Calculated properties

rev-vdW-DF2 run on the reaction CH3N(CH)CH2* → CH3N(C)CH2* + H* on Mo(110) (remark: not checked against measurements) finished: energy of reaction with all species adsorbed separately = -0.37 eV
ωB97M-V//r2SCAN+rVV10 run on (2×1) Si(100) with H on every dimer atom, one each, etch step (*Si)SiF3 → *SiF + SiF2(g) (SiF2 leaving; once the site has reacted with 2 HF), surface unit cell of 1.18 nm² (remark: r2SCAN+rVV10 missed its lab check on desorption) finished: energy change of reaction through to fully separated products = 1.92 eV, desorption energy of the volatile product = 0.38 eV
r2SCAN+rVV10//rev-vdW-DF2 run on H-transfer step from adsorbed CH3NHCH to the Ru(10-11) surface, CH3NHCH* → CH3NHC* + H* (remark: not checked against measurements) finished: energy of reaction with all species adsorbed separately = -0.74 eV
rev-vdW-DF2 run on step AlF(ad) + H(ad) → HF(ad) + Al(ad) on the Rh (111) facet (remark: this method puts whole depositions too far uphill) finished: energy of reaction with all species adsorbed separately = 2.34 eV
r2SCAN+rVV10//rev-vdW-DF2 run on reaction cyclo[CH(SiCl2)CHCHCHCH]* → cyclo[CH(SiCl)CHCHCHCH]* + Cl* on Si-terminated hexagonal MoSi2(10-11) (remark: not checked against measurements) finished: energy of reaction with all species adsorbed separately = -0.49 eV
rev-vdW-DF2//r2SCAN+rVV10 run on TiN(111) surface with a full O monolayer at bulk-continuation N sites, one in three O present as O-H, reaction O-H* + MoCp2H2 → O-MoH(C5H5)2* + H2 (MoCp2H2 = bis(cyclopentadienyl)dihydridomolybdenum), 0.93 nm² surface unit cell (remark: not checked against measurements) finished: ΔE_rxn (separated reactants → separated products) = 0.74 eV
optB88-vdW//r2SCAN+rVV10 run on unpassivated a-HfO2 slab without adsorbates, reaction [C2H6N]* + MoO2Cl2 → Cl* + [C2H6N]MoO2Cl at a full inhibitor layer of (dimethylamino)trimethylsilane (bound by SiMe3(NMe2) → SiC3H9* + C2H6N*; 0.8 per nm²), 1.19 nm² surface unit cell (remark: not checked against measurements; in the adsorbed product the ligand only bridges to the surface; one patch of a glass that a learned potential made) finished: ΔE, separated reactants → adsorbed products = -0.60 eV
rev-vdW-DF2 run on dissociation of adsorbed SiFN(CH3)2 into adsorbed N(CH3)2 and adsorbed SiF on the Ru/Si-terminated (110) surface of CsCl-type RuSi (remark: not checked against measurements) finished: energy of reaction with all species adsorbed separately = 0.90 eV
rev-vdW-DF2 run on surface decomposition of SiI3CH3* to SiI2CH3* + I* on the Si termination of TiSi2(111) in the C54 phase (remark: not checked against measurements) finished: energy of reaction with all species adsorbed separately = -1.05 eV
rev-vdW-DF2//r2SCAN+rVV10 run on clean W(110), reaction [O]* + MoCl5 → Cl* + [O]MoCl4 at a full inhibitor layer of butanoic acid (bound by nPrCOOH → C4H7O* + O* + ½ H2; 4.0 per nm²), 1.48 nm² surface unit cell (remark: not checked against measurements) finished: ΔE_rxn (separated reactants → separated products) = 0.66 eV
rev-vdW-DF2//r2SCAN+rVV10 run on amorphous WO3 slab with a surface OH density of 4.1 per nm², modeling the native oxide on tungsten, reaction [C2H3O2]* + MoO2Cl2 → Cl* + [C2H3O2]MoO2Cl at a full inhibitor layer of acetic acid (bound by AcOH + OH* → C2H3O2* + H2O; 3.4 per nm²), less one molecule per cell,, 1.46 nm² surface unit cell (remark: not checked against measurements; one patch of a glass that a learned potential made) finished: ΔE, separated reactants → adsorbed products = -0.61 eV, ΔE_rxn (separated reactants → separated products) = -0.02 eV
RPBE//rev-vdW-DF2 run on reaction Ni(cyclo[CCHCHCHCH])(Cp)* → Ni(Cp)* + cyclo[CCHCHCHCH]* on Ni(111) (remark: this method puts whole depositions too far uphill) finished: energy of reaction with all species adsorbed separately = 0.42 eV
r2SCAN+rVV10 run on amorphous SiO2 with 4.1 OH per nm², reaction [C4H9O3P]H* + HfCl4 → [C4H9O3P]HfCl3* + HCl at a full inhibitor layer of butylphosphonic acid (bound by BuPO3H2 + OH* → PC4H10O3* + H2O; 3.4 per nm²), less one molecule per cell,, 1.45 nm² cell (remark: not checked against measurements; one patch of a glass that a learned potential made; the separated products may be too high; the slab has a lower form) finished: ΔE_rxn (separated reactants → separated products) = -1.08 eV
RPBE//rev-vdW-DF2 run on scission of surface-bound COH into surface-bound OH and a carbon adatom on the Al/Co termination of CoAl(110) (remark: not checked against measurements) finished: energy of reaction with all species adsorbed separately = 0.13 eV
RPBE//rev-vdW-DF2 run on H-transfer step from adsorbed CH2CH2I to the Ir(111) surface, CH2CH2I* → CH2CHI* + H* (remark: not checked against measurements) finished: energy of reaction with all species adsorbed separately = 0.19 eV
r2SCAN on r2SCAN+rVV10 geometries run on organosilicate glass (SiCOH) in porous form (methyl:Si = 2:3, cell formula Si27C18O45H54), reaction Si-CH3 + NH3 → Si-NH2 + CH4 of one molecule with one Si-CH3 bond, for one 1.84 Å Si–C bond selected for low transition-state energy, attacked Si coordinated by 3 O and 1 C, leaving C by 3 H and 1 Si, at 109°, 112° and 112° to the breaking bond (remark: the same calculation in r2SCAN+rVV10 missed its lab check on reaction energies; the glass is a bond-switching model) finished: final-state energy relative to the free reactant molecule and pristine glass (by-product in the gas phase, negative if exoergic) = -0.73 eV
HSE06-D3(BJ)//r2SCAN+rVV10 run on Cl/Si(001)-(2×1), reaction Sn (second layer) + Si (top layer) → Sn (top layer) + Si (second layer) (direct exchange between the top two layers; the two bonded atoms swap places directly, with no adatom or vacancy to help), surface cell area 2.36 nm² (remark: not checked against measurements) finished: energy of reaction = 0.03 eV
optB88-vdW//rev-vdW-DF2 run on reaction CH3CHC* → CH2CHC* + H* on Si-terminated ZrSi2(021) (axes c < a < b) (remark: not checked against measurements) finished: energy of reaction with all species adsorbed separately = -0.29 eV
r2SCAN+rVV10//rev-vdW-DF2 run on surface reaction N(CH3)3_ads → CH3N(CH2)CH3_ads + H_ads on NiAl(110), Al/Ni termination (remark: not checked against measurements) finished: energy of reaction with all species adsorbed separately = 0.32 eV
optB88-vdW//rev-vdW-DF2 run on reaction Al(CH3CH(CH2)CH3)2(Me-amd)* → Al(CH3CH(CH2)CH3)(Me-amd)* + CH3CH(CH2)CH3* on Al-terminated RuAl(100), Me-amd: N,N'-dimethylacetamidinate (remark: this method puts whole depositions too far uphill) finished: energy of reaction with all species adsorbed separately = -0.37 eV
RPBE//rev-vdW-DF2 run on reaction Rh(Me-amd)(CO)* → Rh(CO)* + Me-amd* on Al/Rh-terminated RhAl(110), Me-amd: N,N'-dimethylacetamidinate (remark: this method puts whole depositions too far uphill) finished: energy of reaction with all species adsorbed separately = 0.03 eV
HSE06-D3(BJ)//r2SCAN+rVV10 run on amorphous MoO3 with 4.1 OH per nm² (a model of molybdenum's native oxide), carrying the product of Mo(CO)6 → Mo(CO)5* + CO, reaction Mo(CO)5* + H2 → Mo(CO)5(H2) (which leaves the surface), 1.46 nm² surface unit cell (remark: not checked against measurements; one patch of a glass that a learned potential made; the precursor's own reaction is doubtful) finished: ΔE_rxn (separated reactants → separated products) = 0.58 eV
HSE06-D3(BJ)//r2SCAN+rVV10 run on hydroxylated m-ZrO2(001) with 7.5 bridging OH groups per nm², reaction O-H* + Hf(NMe2)4 → O-Hf(NMe2)3* + HNMe2 (first ligand exchange), surface cell area 1.07 nm² (remark: not checked against measurements) finished: ΔE_rxn from the separated reactants to the separated products = -2.50 eV, energy of reaction from isolated reactants to isolated products, at the best site identified = -2.99 eV, reaction energy from separated reactants to adsorbed products, before desorption = -3.01 eV, desorption energy of the gas-phase product = 0.52 eV
r2SCAN+rVV10 run on non-crystalline Ta2O5 with 4.7 surface OH groups per square nanometer, reaction MoO2Br2 → MoO2Br* + Br*, 1.27 nm² surface unit cell (remark: not checked against measurements; one patch of a glass that a learned potential made; other bonds change too; the slab has a lower form) finished: ΔE_rxn (separated reactants → adsorbed products, surface annealed) = -2.01 eV
RPBE//rev-vdW-DF2 run on surface reaction Al(CH3)I_ads → Al(CH3)_ads + I_ads on Al3Sc(111), Al/Sc termination (remark: this method puts whole depositions too far uphill) finished: energy of reaction with all species adsorbed separately = -0.10 eV
r2SCAN+rVV10//rev-vdW-DF2 run on the reaction CH3NH2* → CH3NH* + H* on Si-terminated IrSi(011) (axes b < a < c) (remark: not checked against measurements) finished: energy of reaction with all species adsorbed separately = 0.03 eV
r2SCAN+rVV10 run on non-crystalline InGaZnO4 with 6.9 surface OH per nm², reaction O-H* + O-Zr(C5H5)(NMe2)2* → (O)2Zr(C5H5)(NMe2)* + HNMe2 (later ligand exchange; following O-H* + ZrCp(NMe2)3 → O-Zr(C5H5)(NMe2)2* + HNMe2; the grafted Zr is bonded to two O of the surface), surface cell area 1.16 nm² (remark: not checked against measurements; may be largely strain; one patch of a glass that a learned potential made) finished: net reaction energy to the desorbed, separated products = 1.56 eV, reaction energy, final state = products on the surface before desorption = 0.14 eV, desorption energy of the gas-phase product = 1.43 eV
rev-vdW-DF2 run on the reaction Ti(CH3CH(CH3)O)2* + H* → Ti(CH3CH(CH3)O)* + CH3CH(CH3)OH* on Al-terminated Al3Ti(110) (remark: this method puts whole depositions too far uphill) finished: energy of reaction with all species adsorbed separately = 1.64 eV
r2SCAN+rVV10 run on clean Pt(111), reaction MoO2Cl2 → MoO2Cl* + Cl* at a full inhibitor layer of trimethoxy(propyl)silane (bound by Si(nPr)(OMe)3 → SiC6H15O3* + ½ H2; 1.8 per nm²), 1.67 nm² surface unit cell (remark: not checked against measurements) finished: ΔE, separated reactants → adsorbed products = -1.51 eV
r2SCAN+rVV10//rev-vdW-DF2 run on reaction Mo((CH3)3CNH)((CH3)3CN)(NH3)* → Mo((CH3)3CN)2(NH3)* + H* on Mo/N-terminated β-Mo2N(001) (remark: this method puts whole depositions too far uphill; the program warned about an electronic state) finished: energy of reaction with all species adsorbed separately = -0.14 eV
ωB97M-V//r2SCAN+rVV10 run on unpassivated a-Al2O3 slab without adsorbates, reaction Hf(NMe2)4 → Hf(NMe2)3* + NMe2* (Hf(NMe2)4 = tetrakis(dimethylamido)hafnium) at a full inhibitor layer of (dimethylamino)trimethylsilane (bound by SiMe3(NMe2) → SiC4H12N* + CH3*; 0.9 per nm²), 1.11 nm² surface unit cell (remark: not checked against measurements; one patch of a glass that a learned potential made) finished: ΔE, separated reactants → adsorbed products = -1.00 eV
optB88-vdW//rev-vdW-DF2 run on the reaction SiHN(C(CH3)(NCH3))(CH3)* → SiN(C(CH3)(NCH3))(CH3)* + H* on Cu(111) (remark: not checked against measurements) finished: energy of reaction with all species adsorbed separately = 0.08 eV